{"formula": "SrPb5Te6", "sg": "C2/m", "case": "P = 1.5 GPa", "xc": "PET-OMAD-S (machine-learned potential)", "lowest optical phonon at the zone centre (negative if imaginary) [cm⁻¹]": 27.78}
{"formula": "Ag2CdGeS4", "sg": "I-42m", "xc": "PBEsol", "lowest optical phonon at the zone centre (negative if imaginary) [cm⁻¹]": 36.19}
{"formula": "NaInF2Cl2", "sg": "P4/mmm", "xc": "PET-MAD-S 1.6 (machine-learned potential)", "lowest optical phonon at the zone centre (negative if imaginary) [cm⁻¹]": -65.16}
{"formula": "NaCuC2", "sg": "P4/mmm", "case": "uniaxial [100] strain of +1%, laterally clamped", "xc": "r2SCAN", "lowest optical phonon at the zone centre (negative if imaginary) [cm⁻¹]": 98.21}
{"formula": "GeBiTe3", "sg": "R-3", "case": "+4.5% [1-100] uniaxial strain", "xc": "PET-OMat-S+D3(BJ) (machine-learned potential)", "lowest optical phonon at the zone centre (negative if imaginary) [cm⁻¹]": 27.07}
{"formula": "RbLi2SeCl", "sg": "I4mm", "xc": "vdW-DF2", "lowest optical phonon at the zone centre (negative if imaginary) [cm⁻¹]": 68.49}
{"formula": "RaPbTeO6", "sg": "P312", "xc": "r2SCAN", "lowest optical phonon at the zone centre (negative if imaginary) [cm⁻¹]": 73.89, "mean electronic relative permittivity": 3.588, "long-wavelength refractive index (mean over directions)": 1.894, "birefringence (extraordinary less ordinary index)": -0.221}
{"formula": "In2BiSbSe4", "sg": "P2/m", "xc": "LDA", "lowest optical phonon at the zone centre (negative if imaginary) [cm⁻¹]": 46.05}
{"formula": "B3AlAsSb3", "sg": "R3m", "xc": "PET-OMAD-S (machine-learned potential)", "lowest optical phonon at the zone centre (negative if imaginary) [cm⁻¹]": 54.76}
{"formula": "CdIn2GeO6", "sg": "R3", "xc": "PBEsol", "lowest optical phonon at the zone centre (negative if imaginary) [cm⁻¹]": 96.33}
{"formula": "K4SeSO6", "sg": "P3m1", "case": "biaxial ε_∥ = -3%, (0001) plane", "xc": "r2SCAN", "lowest optical phonon at the zone centre (negative if imaginary) [cm⁻¹]": -56.66, "mean electronic relative permittivity": 2.491, "long-wavelength refractive index (mean over directions)": 1.578, "birefringence (extraordinary less ordinary index)": -0.040}
{"formula": "TiMoCo2", "sg": "Cmmm", "xc": "PBEsol", "lowest optical phonon at the zone centre (negative if imaginary) [cm⁻¹]": 76.71}
{"formula": "KLaIn2I5Cl", "sg": "P1", "xc": "HSE06", "lowest optical phonon at the zone centre (negative if imaginary) [cm⁻¹]": 23.60}
{"formula": "InAlTe3", "sg": "Cc", "xc": "PBEsol", "lowest optical phonon at the zone centre (negative if imaginary) [cm⁻¹]": 34.69}
{"formula": "scheelite-type CaMoO4", "case": "+2% biaxial strain parallel to (001), zero out-of-plane strain", "xc": "r2SCAN", "lowest optical phonon at the zone centre (negative if imaginary) [cm⁻¹]": 118.2, "mean electronic relative permittivity": 3.643, "long-wavelength refractive index (mean over directions)": 1.909, "birefringence (extraordinary less ordinary index)": -0.001, "measured": "unstrained CaMoO4 (powellite, I41/a): size of the birefringence 0.011 (at 589 nm); unstrained CaMoO4 (powellite, tetragonal, I41/a): refractive index 1.974 (at 589 nm)"}
{"formula": "MnSbO2I", "sg": "P21/m", "case": "in the CdSbO2I lattice", "xc": "HSE06", "lowest optical phonon at the zone centre (negative if imaginary) [cm⁻¹]": 38.61}
{"formula": "B20 CoSi", "sg": "P213", "case": "-1.5% [111] uniaxial strain", "xc": "vdW-DF2", "lowest optical phonon at the zone centre (negative if imaginary) [cm⁻¹]": 149.7}
{"formula": "Hf3S2SeTe3", "sg": "R3", "case": "biaxial ε_∥ = -2%, (0001) plane", "xc": "rVV10", "lowest optical phonon at the zone centre (negative if imaginary) [cm⁻¹]": 61.62}
{"formula": "Cd3As2O8", "sg": "P-1", "xc": "PBEsol", "lowest optical phonon at the zone centre (negative if imaginary) [cm⁻¹]": -38.55}
{"formula": "ordered Cs0.5K0.5Br", "sg": "R-3m", "case": "P = 3 GPa", "xc": "PBEsol", "lowest optical phonon at the zone centre (negative if imaginary) [cm⁻¹]": 78.47, "mean electronic relative permittivity": 2.903, "long-wavelength refractive index (mean over directions)": 1.704, "birefringence (extraordinary less ordinary index)": 0.017}
{"formula": "AgAuSn", "sg": "F-43m", "xc": "AM05", "lowest optical phonon at the zone centre (negative if imaginary) [cm⁻¹]": 118.3}
{"formula": "solid hydrogen peroxide (HO)", "xc": "MACE-MPA-0+D3(BJ) (machine-learned potential)", "lowest optical phonon at the zone centre (negative if imaginary) [cm⁻¹]": 57.07}
{"formula": "HfZrRu2P2", "sg": "P-4m2", "xc": "r2SCAN", "lowest optical phonon at the zone centre (negative if imaginary) [cm⁻¹]": 44.93}
{"formula": "RbCO3", "sg": "R-3c", "case": "biaxial ε_∥ = -2.4%, (11-20) plane", "xc": "PET-OMat-S (machine-learned potential)", "lowest optical phonon at the zone centre (negative if imaginary) [cm⁻¹]": -31.90}
{"formula": "HfTiPd2W2", "sg": "Imm2", "case": "+0.75% [010] uniaxial strain", "xc": "r2SCAN", "lowest optical phonon at the zone centre (negative if imaginary) [cm⁻¹]": -32.59}
{"formula": "ZrTa2AlC2", "sg": "P63/mmc", "xc": "PBEsol", "lowest optical phonon at the zone centre (negative if imaginary) [cm⁻¹]": 56.93, "resistivity from phonons at 300 K (in the basal plane) [μΩ cm]": 13.44, "resistivity from phonons at 300 K (along c) [μΩ cm]": 51.47, "electron-phonon coupling constant λ": 0.251, "electrons' mean free path at 300 K [nm]": 11.58}
{"formula": "HfMnAu4", "sg": "P4/mmm", "case": "P = 4 GPa", "xc": "r2SCAN", "lowest optical phonon at the zone centre (negative if imaginary) [cm⁻¹]": 60.24}
{"formula": "CSe2", "sg": "Cmce", "case": "P = 3 GPa", "xc": "r2SCAN+D3(BJ)", "remark": "doubtful: two programs disagree under rVV10", "lowest optical phonon at the zone centre (negative if imaginary) [cm⁻¹]": 50.72}
{"formula": "TiMo2Co", "sg": "Imm2", "xc": "EAM (force field)", "lowest optical phonon at the zone centre (negative if imaginary) [cm⁻¹]": 110.9}
{"formula": "TaW2MoSi8", "sg": "Cmmm", "xc": "PBEsol", "lowest optical phonon at the zone centre (negative if imaginary) [cm⁻¹]": 146.2, "electron-phonon coupling constant λ": 0.212, "electrons' mean free path at 300 K [nm]": 11.64}
{"formula": "LaHfSbO6", "sg": "P312", "xc": "r2SCAN+D3(BJ)-ATM", "lowest optical phonon at the zone centre (negative if imaginary) [cm⁻¹]": 96.90, "mean electronic relative permittivity": 3.817, "long-wavelength refractive index (mean over directions)": 1.954, "birefringence (extraordinary less ordinary index)": -0.122}
{"formula": "Li2LaGaO4", "sg": "I-42m", "case": "in the Li2LaAlO4 lattice", "xc": "PBEsol", "lowest optical phonon at the zone centre (negative if imaginary) [cm⁻¹]": 172.2, "mean electronic relative permittivity": 4.112, "long-wavelength refractive index (mean over directions)": 2.028, "birefringence (extraordinary less ordinary index)": 0.022}